First-principles data

formula; space group; system; method; calculated energy gap [eV]; experiment
PdPtTe2; R3m, no. 160; -; PW91; 0.00; -
gamma-titanium monoaluminide; P4/mmm, no. 123; (1 1 0) surface plane, 16.0 Å thick; GGA-PBEsol; 0.00; bulk TiAl (phase not stated): band gap = 0 eV (metallic, no gap)
TiSn3O8; R-3, no. 148; -; GGA-PBE; 2.05; -
Hf2TiC2O; I4/mmm, no. 139; (1 1 0) surface plane, 9.1 Å thick; WC; 0.00; -